formula  space group  system  theory  result
AuAlTi$_2$O$_6$  P4/mmm, No. 123  pressure: 3 GPa  DFT (r2SCAN)  lattice constant a 3.790 Å; lattice constant c 7.536 Å; density 6.377 g/cm³; mean distance to the nearest neighbour 2.015 Å; shortest distance from Al to its first shell of neighbours 2.381 Å; longest distance from Al to its first shell of neighbours 2.680 Å
VReSe$_4$  Cm, No. 8  pressure: 4 GPa  r2SCAN+D3(BJ)  density of states within about 0.2 eV of the Fermi level 0.335 states/eV per atom
Sc$_2$CoGa  P4/mmm, No. 123  -  DFT-PBEsol  volume 16 Å³/atom
SnGaBr5  Immm  -  DFT (r2SCAN)  density 4.179 g/cm³; mean distance to the nearest neighbour 2.577 Å; lattice constant a 5.172 Å; lattice constant b 8.452 Å; lattice constant c 10.69 Å; mean distance from the Br site to its first shell of neighbours 2.547 Å
RhCoRu$_2$Ni$_2$  Cm, No. 8  -  MS-PBEl  density of states within about 0.4 eV of the Fermi level 1.194 states/eV per atom; spin polarisation near the Fermi level -3.47 %; largest spin moment on one atom 1.744 μB
WIr2  C2/m  -  HISS  calculated band gap 0.0 eV
LaPdAl  P-6m2  -  optB88-vdW  volume 24 Å³/atom
Sn3Sc2Se6  P-31m  -  MACE-MPA-0 (machine-learned potential)  formation energy -1.0 eV/atom